At the RPBE//rev-vdW-DF2 level, SiH2Cl2 adsorbed on Si-terminated Mo3Si(110) precovered with 5.9 I per nm² (1.35 nm² cell) (remark: the same calculation in rev-vdW-DF2 missed its lab check on clean surfaces; an adsorbed state may be short-lived; it binds differently on the clean surface) shows a change in adsorption energy from the clean surface (positive if weaker) of 0.91 eV.

According to rev-vdW-DF2, SiCl4/CoSi2(111) (Si-terminated) with 3.4 EtCp/nm² preadsorbed (supercell area of 1.49 nm²) (remark: this method missed its lab check on clean surfaces; the layer has a lower arrangement that the search missed; the clean surface's cell may differ in width) has a change in adsorption energy from the clean surface (positive if weaker) of 0.03 eV.

According to rev-vdW-DF2, N2H4 on C6H6-precovered Mo(110) (1.1 C6H6/nm²) (supercell area of 1.75 nm²) (remark: this method missed its lab check on clean surfaces; the clean surface's cell may differ in width) has a change in adsorption energy from the clean surface (positive if weaker) of 0.22 eV.

According to RPBE//rev-vdW-DF2, N(CH3)2-precovered (3.9 nm⁻²), Si-terminated NbSi2(10-12) with adsorbed Si3H8 (supercell area of 1.53 nm²) (remark: the same calculation in rev-vdW-DF2 missed its lab check on clean surfaces; an adsorbed state may be short-lived; it may split as it lands; it binds differently on the clean surface) has a change in adsorption energy from the clean surface (positive if weaker) of 0.56 eV.

According to RPBE//rev-vdW-DF2, SiH3 on acac-precovered Rh(211) (1.7 acac/nm²) (1.78 nm² cell, acac: acetylacetonate) (remark: the same calculation in rev-vdW-DF2 missed its lab check on clean surfaces; an adsorbed state may be short-lived; a bond is so stretched that an adsorbate may be little more than its pieces; the clean surface was searched harder than the layer; the clean surface's cell may differ in width) has a change in adsorption energy from the clean surface (positive if weaker) of 0.76 eV.

According to r²SCAN+rVV10//rev-vdW-DF2, SiH2I2 adsorbed on Ni/Si-terminated NiSi(111) precovered with 1.9 Me-amd per nm² (1.54 nm² cell, Me-amd: N,N'-dimethylacetamidinate) (remark: the same calculation in rev-vdW-DF2 missed its lab check on clean surfaces; a pose with a barely broken bond is lower; an adsorbed state may be short-lived; it may split as it lands; the search may have missed a lower arrangement of the layer; the clean surface's cell may differ in width; it binds differently on the clean surface) has a change in adsorption energy from the clean surface (positive if weaker) of 0.08 eV.

At the rev-vdW-DF2 level, TaBr5 adsorbed on Si-terminated TaSi2(10-12) precovered with 3.9 N(CH3)2 per nm² (1.53 nm² cell) (remark: this method missed its lab check on clean surfaces; it may split as it lands; an adsorbed state may be short-lived; it binds differently on the clean surface) shows a change in adsorption energy from the clean surface (positive if weaker) of 1.46 eV.

At the RPBE//rev-vdW-DF2 level, HI on CH2CHCH2-precovered Ru(0001) (2.9 CH2CHCH2/nm²) (supercell area of 1.02 nm²) (remark: the same calculation in rev-vdW-DF2 missed its lab check on clean surfaces; an adsorbed state may be short-lived) shows a change in adsorption energy from the clean surface (positive if weaker) of 0.42 eV.

According to r²SCAN+rVV10//rev-vdW-DF2, SiH3Cl* on Si-terminated C54-TiSi2(111) with 10.3 preadsorbed CH3* per nm² (supercell area of 1.36 nm²) (remark: the same calculation in rev-vdW-DF2 missed its lab check on clean surfaces; the surface itself rearranges; the layer rearranges into a lower form than its reference; a pose with a barely broken bond is lower; an adsorbed state may be short-lived; the layer has a lower arrangement that the search missed; may include a further rebuilding of the surface) has a change in adsorption energy from the clean surface (positive if weaker) of -0.02 eV.

According to rev-vdW-DF2, SiHI3 on Ni-terminated δ-Ni2Si(100) (b < a < c setting) with 2.9 PF3 nm⁻² preadsorbed (supercell area of 1.05 nm²) (remark: this method missed its lab check on clean surfaces; the layer rearranges into a higher form than its reference, and a lower one may exist; an adsorbate has partly split; an adsorbed state may be short-lived; it may split as it lands) has a change in adsorption energy from the clean surface (positive if weaker) of 0.09 eV.

At the r²SCAN+rVV10//rev-vdW-DF2 level, Ru(Me-amd)2(CO)2 adsorbed on Al-terminated RuAl(100) precovered with 22.3 Ru per nm² (1.61 nm² cell, Me-amd: N,N'-dimethylacetamidinate) (remark: the same calculation in rev-vdW-DF2 missed its lab check on clean surfaces; may include the slab's own magnetism; an adsorbed state may be short-lived; the search may have missed a lower arrangement of the layer; it binds differently on the clean surface) shows a change in adsorption energy from the clean surface (positive if weaker) of -4.69 eV.

At the r²SCAN+rVV10//rev-vdW-DF2 level, Al(CH3CH(CH2)CH3)3 adsorbed on Al/Ni-terminated NiAl(110) precovered with 1.2 iPr-dad per nm² (1.64 nm² cell, iPr-dad: 1,4-diisopropyl-1,4-diazabutadiene) (remark: the same calculation in rev-vdW-DF2 missed its lab check on clean surfaces; an adsorbed state may be short-lived; it binds differently on the clean surface) shows a change in adsorption energy from the clean surface (positive if weaker) of 0.38 eV.